DFT results

According to r2SCAN, LaNi4Zn (Cmmm) has a distance between nearest nickel atoms of 2.45 Å, a minimum Ni–Zn interatomic distance of 2.49 Å and a minimum La–Ni interatomic distance of 2.78 Å.
According to r2SCAN, Ag4 Au2 In3 (P-1) has a minimum Au–In interatomic distance of 2.90 Å, a distance between nearest silver atoms of 2.91 Å and a minimum Ag–Au interatomic distance of 2.92 Å.
At the r2SCAN level, Ga7 Ge1 Sr2 (P-4m2) shows a distance between nearest gallium atoms of 2.51 Å, a minimum Ga–Ge interatomic distance of 2.63 Å and a minimum Sr–Ga interatomic distance of 3.42 Å.
According to r2SCAN, Au2 Ca3 Rh1 (Pnma) has a minimum Rh–Au interatomic distance of 2.65 Å and a minimum Ca–Rh interatomic distance of 2.89 Å.